Calculated properties

Formula  System  Theory  Shortest nonbonded distance from adsorbate In to surface Cl [Å]
InMe3 adsorbed on α-cristobalite SiO2(101) with 4.9 Cl per nm²  coverage 0.61 per nm², intact  r²SCAN+rVV10  3.67